Calculated properties

PBEsol (partly with r2SCAN force constants) + T-matrix and Boltzmann transport predicts that interstitial magnesium in ZB indium arsenide (defect charge +2, concentration 1e20 cm⁻³, carrier-phonon scattering not included) (remark: the same calculation in r2SCAN missed its lab check on dopants that give free carriers; the defect's scattering is probably a little low; the host's gap nearly or wholly closes in this functional) has a lattice thermal conductivity at room temperature with defect scattering from force-constant changes only (defect mass neglected) of 14.7 W/m·K.

rev-vdW-DF2 with HSE06 band edges predicts that vanadium (V, which isn't a vacancy) on Al's site in Al2SbAs [P-4m2] (an ordered alloy, with the pure elements as reservoirs) (remark: not checked against measurements) has a formation energy (E_F = E_g/2) of 1.66 eV and a ground-state defect charge for E_F − E_V = E_g/2 of 0.00 e.